Simulation summary

r2SCAN + SOC gives PbCd2HfO6 in R3 a SOC-induced valence-band spin splitting of 20 meV, a valence-band spin-splitting constant of 0.07 eV Å and a spin-splitting energy ΔE (CB) of 0.00 meV.
r2SCAN + SOC gives Hg2AsCl in Pmma a SOC-induced valence-band spin splitting of 0.00 meV, a valence-band spin-splitting constant of 0.00 eV Å, a spin-splitting energy ΔE (CB) of 0.00 meV and a coefficient α of the linear-in-k spin splitting in the conduction band of 0.00 eV Å.
r2SCAN + SOC gives KTl2NbO4 in Pmn21 a SOC-induced valence-band spin splitting of 0.00 meV and a spin-splitting energy ΔE (CB) of 0.00 meV.
r2SCAN + SOC gives C10H17NO5S in C2 a SOC-induced valence-band spin splitting of 0.00 meV and a spin-splitting energy ΔE (CB) of 0.00 meV.
r2SCAN + SOC gives ScPaSe4 in C2/m a SOC-induced valence-band spin splitting of 0.00 meV, a valence-band spin-splitting constant of 0.00 eV Å, a spin-splitting energy ΔE (CB) of 0.00 meV and a coefficient α of the linear-in-k spin splitting in the conduction band of 0.00 eV Å.
r2SCAN + SOC gives Sr2AsH in P21/c a SOC-induced valence-band spin splitting of 0.00 meV, a valence-band spin-splitting constant of 0.00 eV Å, a spin-splitting energy ΔE (CB) of 0.00 meV and a coefficient α of the linear-in-k spin splitting in the conduction band of 0.00 eV Å.
r2SCAN + SOC gives K2Pb2Te2S in C2/m a SOC-induced valence-band spin splitting of 0.00 meV, a valence-band spin-splitting constant of 0.00 eV Å, a spin-splitting energy ΔE (CB) of 0.00 meV and a coefficient α of the linear-in-k spin splitting in the conduction band of 0.00 eV Å.
r2SCAN + SOC predicts that Fr2NaScI6 in Fm-3m has a SOC-induced valence-band spin splitting of 0.00 meV, a valence-band spin-splitting constant of 0.00 eV Å, a spin-splitting energy ΔE (CB) of 0.00 meV and a coefficient α of the linear-in-k spin splitting in the conduction band of 0.00 eV Å.
r2SCAN + SOC predicts that PbIn2I2Br2 in C2/m has a SOC-induced valence-band spin splitting of 0.00 meV, a valence-band spin-splitting constant of 0.00 eV Å, a spin-splitting energy ΔE (CB) of 0.00 meV and a coefficient α of the linear-in-k spin splitting in the conduction band of 0.00 eV Å.
r2SCAN + SOC predicts that C8H8Cl2O4S in P-1 has a SOC-induced valence-band spin splitting of 0.00 meV, a valence-band spin-splitting constant of 0.00 eV Å, a spin-splitting energy ΔE (CB) of 0.00 meV and a coefficient α of the linear-in-k spin splitting in the conduction band of 0.00 eV Å.
r2SCAN + SOC predicts that BaIn2F8 in C2/m has a SOC-induced valence-band spin splitting of 0.00 meV, a valence-band spin-splitting constant of 0.00 eV Å, a spin-splitting energy ΔE (CB) of 0.00 meV and a coefficient α of the linear-in-k spin splitting in the conduction band of 0.00 eV Å.
r2SCAN + SOC predicts that Ba2SrPoO6 in R-3 has a SOC-induced valence-band spin splitting of 0.00 meV, a valence-band spin-splitting constant of 0.00 eV Å, a spin-splitting energy ΔE (CB) of 0.00 meV and a coefficient α of the linear-in-k spin splitting in the conduction band of 0.00 eV Å.
r2SCAN + SOC predicts that LiSi2BO6 in P21 has a SOC-induced valence-band spin splitting of 0.00 meV and a spin-splitting energy ΔE (CB) of 0.00 meV.
r2SCAN + SOC predicts that Ca2AlO3Cl in P4/nmm has a SOC-induced valence-band spin splitting of 0.00 meV, a valence-band spin-splitting constant of 0.00 eV Å, a spin-splitting energy ΔE (CB) of 0.00 meV and a coefficient α of the linear-in-k spin splitting in the conduction band of 0.00 eV Å.
r2SCAN + SOC gives C10H10O4S2 in P-1 a SOC-induced valence-band spin splitting of 0.00 meV, a valence-band spin-splitting constant of 0.00 eV Å, a spin-splitting energy ΔE (CB) of 0.00 meV and a coefficient α of the linear-in-k spin splitting in the conduction band of 0.00 eV Å.
r2SCAN + SOC gives Sr2CeZrO6 in P21/c a SOC-induced valence-band spin splitting of 0.00 meV, a valence-band spin-splitting constant of 0.00 eV Å, a spin-splitting energy ΔE (CB) of 0.00 meV and a coefficient α of the linear-in-k spin splitting in the conduction band of 0.00 eV Å.
r2SCAN + SOC gives Zr3Pt4Sb4 in I-42m a SOC-induced valence-band spin splitting of 0.00 meV, a valence-band spin-splitting constant of 0.10 eV Å, a spin-splitting energy ΔE (CB) of 23 meV and a coefficient α of the linear-in-k spin splitting in the conduction band of 0.41 eV Å.
r2SCAN + SOC gives YAg3F6 in R-3c a SOC-induced valence-band spin splitting of 0.00 meV, a valence-band spin-splitting constant of 0.00 eV Å, a spin-splitting energy ΔE (CB) of 0.00 meV and a coefficient α of the linear-in-k spin splitting in the conduction band of 0.00 eV Å.
r2SCAN + SOC predicts that AcPaS4 in P4/mmm has a SOC-induced valence-band spin splitting of 0.00 meV, a valence-band spin-splitting constant of 0.00 eV Å, a spin-splitting energy ΔE (CB) of 0.00 meV and a coefficient α of the linear-in-k spin splitting in the conduction band of 0.00 eV Å.
r2SCAN + SOC gives ordered GeSe0.5S1.5 in Cm a SOC-induced valence-band spin splitting of 5 meV and a spin-splitting energy ΔE (CB) of 0.00 meV.
r2SCAN + SOC gives Sr2GaSbTe5 in Cmc21 a SOC-induced valence-band spin splitting of 52 meV, a spin-splitting energy ΔE (CB) of 17 meV and a coefficient α of the linear-in-k spin splitting in the conduction band of 0.87 eV Å.
r2SCAN + SOC predicts that KAl(BH4)4 in Fddd has a SOC-induced valence-band spin splitting of 0.00 meV, a valence-band spin-splitting constant of 0.00 eV Å, a spin-splitting energy ΔE (CB) of 0.00 meV and a coefficient α of the linear-in-k spin splitting in the conduction band of 0.00 eV Å.
r2SCAN + SOC predicts that C8H5NO2 in P-1 has a SOC-induced valence-band spin splitting of 0.00 meV, a valence-band spin-splitting constant of 0.00 eV Å, a spin-splitting energy ΔE (CB) of 0.00 meV and a coefficient α of the linear-in-k spin splitting in the conduction band of 0.00 eV Å.
r2SCAN + SOC gives BaNb2O4 in Pbcm a SOC-induced valence-band spin splitting of 0.00 meV, a valence-band spin-splitting constant of 0.00 eV Å, a spin-splitting energy ΔE (CB) of 0.00 meV and a coefficient α of the linear-in-k spin splitting in the conduction band of 0.00 eV Å.
r2SCAN + SOC predicts that Mg2RuH6 in Fm-3m has a SOC-induced valence-band spin splitting of 0.00 meV, a valence-band spin-splitting constant of 0.00 eV Å, a spin-splitting energy ΔE (CB) of 0.00 meV and a coefficient α of the linear-in-k spin splitting in the conduction band of 0.00 eV Å.
r2SCAN + SOC predicts that KTl3F6 in I4/m has a SOC-induced valence-band spin splitting of 0.00 meV, a valence-band spin-splitting constant of 0.00 eV Å, a spin-splitting energy ΔE (CB) of 0.00 meV and a coefficient α of the linear-in-k spin splitting in the conduction band of 0.00 eV Å.
r2SCAN + SOC gives Li2TlBiCl6 in R-3 a SOC-induced valence-band spin splitting of 0.00 meV, a valence-band spin-splitting constant of 0.00 eV Å, a spin-splitting energy ΔE (CB) of 0.00 meV and a coefficient α of the linear-in-k spin splitting in the conduction band of 0.00 eV Å.
r2SCAN + SOC gives La2SF4 in P42/mnm a SOC-induced valence-band spin splitting of 0.00 meV, a valence-band spin-splitting constant of 0.00 eV Å, a spin-splitting energy ΔE (CB) of 0.00 meV and a coefficient α of the linear-in-k spin splitting in the conduction band of 0.00 eV Å.
r2SCAN + SOC gives CaGa6Se10 in C2 a SOC-induced valence-band spin splitting of 0.00 meV, a valence-band spin-splitting constant of 0.12 eV Å and a spin-splitting energy ΔE (CB) of 0.00 meV.
r2SCAN + SOC gives SrTeO3 in P21/c a SOC-induced valence-band spin splitting of 0.00 meV, a valence-band spin-splitting constant of 0.00 eV Å, a spin-splitting energy ΔE (CB) of 0.00 meV and a coefficient α of the linear-in-k spin splitting in the conduction band of 0.00 eV Å.
r2SCAN + SOC gives C10H9Cl4N3Pt in P21/m a SOC-induced valence-band spin splitting of 0.00 meV, a valence-band spin-splitting constant of 0.00 eV Å, a spin-splitting energy ΔE (CB) of 0.00 meV and a coefficient α of the linear-in-k spin splitting in the conduction band of 0.00 eV Å.
r2SCAN + SOC gives Sr2CdZnO2Se2 in P3m1 a SOC-induced valence-band spin splitting of 0.00 meV, a spin-splitting energy ΔE (CB) of 0.00 meV and a coefficient α of the linear-in-k spin splitting in the conduction band of 0.15 eV Å.